{"compound": "R-3 MgPdF6(21-3-2) on P42/mnm MgF2(110)", "method": "r²SCAN+rVV10", "work of separation [J/m²]": 0.853, "shortest distance across [Å]": 1.91, "interface dipole [eV]": -0.325}
{"compound": "P63/mmc MoS2(0001) on Imm2 SrSi6N8(010)", "method": "r²SCAN+rVV10 with HSE06 band edges", "valence offset (film less substrate) [eV]": 1.22, "conduction offset (film less substrate) [eV]": -1.78}
{"compound": "CH on HfNBr", "method": "HSE06 with r²SCAN's spin-orbit shift", "remark": "unreliable, as it has next to no gap", "calculated lower sheet's gap [eV]": 2.97, "calculated upper sheet's gap [eV]": 4.32}
{"compound": "WS2 on PtTeS", "method": "r²SCAN+rVV10 with HSE06 band edges", "remark": "this method failed a lab check: barrier for holes", "hole barrier from the lower sheet into the upper [eV]": -0.601}